r²SCAN+rVV10 gives the etch step (*Si)SiH2(OH) + HCl(g) → *SiH + SiH2Cl(OH)(g) (HCl breaking the last Si-Si back bond) on Si(111) surface with each topmost Si atom bonded to one H atom (cell area 1.15 nm²) a product Si-H bond length (new bond) of 1.49 angstrom.